amorphous InGaZnO4 (cooled at 3 K/ps), O atom (bonded to 1 In, 1 Ga and 2 Zn; to 1 In and 3 Zn without the defect; 2.73 Å from the defect) at interstitial H (charge -1; as H on metal; nearest metals Zn at 1.6 Å, Zn at 1.8 Å, Ga at 3.0 Å, Zn at 3.4 Å and Zn at 3.4 Å) by LAK on r2SCAN geometries (remark: such values missed their lab check; a learned potential made the glass; usually not the lowest form at this charge; includes a lasting rearrangement of the glass; the sign means little, as η is near 1) -> C_Q(¹⁷O) -2.25 MHz